Computed values

## a-In-Zn-O (cation ratio In:Zn = 2:1), In atom (bonded to 5 O; 3.55 Å from the defect) at an O vacancy holding one H (charge -1; as H on metal; the missing O was bonded to 3 In; nearest metals In at 1.8 Å, In at 2.1 Å, In at 2.7 Å, In at 3.5 Å and In at 3.6 Å)
HSE06 on r2SCAN geometries results
remark: such values missed their lab check, which had only other elements; a learned potential made the glass; it may ionize in a larger cell; metals trap two of the electrons, and in HSE06 such forms are almost never as stable as charge +1
¹¹⁵In NQCC (C_Q): -171 MHz

## a-In-Zn-O (cation ratio In:Zn = 5:1), In atom (bonded to 5 O; to 6 O without the defect; 2.52 Å from the defect) at an O vacancy (charge +2; the missing O was bonded to 3 In and 1 Zn; nearest metals Zn at 2.1 Å, In at 2.4 Å, In at 2.5 Å, In at 2.6 Å and In at 3.1 Å)
HSE06 on r2SCAN geometries results
remark: such values missed their lab check, which had only other elements; a learned potential made the glass
¹¹⁵In NQCC (C_Q): 260 MHz